Computed values

[r2SCAN meta-GGA] WSO2 (space group Cmmm) (remark: doubtful: the cell and its end members may not have kept one structure): alloy formation enthalpy from the P6/mmm parent compounds WO3 and WS3 = 260.0 meV atom⁻¹